Calculated properties

- Sr$_{2}$FeNiO$_{6}$ in Fm$\bar{3}$m, V$_\text{Ni}$ (q = 0) center, 40-atom cell: r²SCAN (remark: doubtful) spin polarisation in the vicinity of the Fermi level -39.44 %
- Mo$_{4}$Ni$_{3}$ in Cmmm, Fe$_\text{Mo}$ center (15-fold site), 1 in 16: r²SCAN+rVV10 spin polarisation in the vicinity of the Fermi level -4.57 %, total spin magnetic moment of the cell 8.376 μ_B, maximum site-projected spin moment 3.058 μ_B